Computed values

formula  symmetry  theory  compression modulus [GPa]
BaCu2P2  P4/nmm  MACE-MPA-0 (machine-learned potential)  70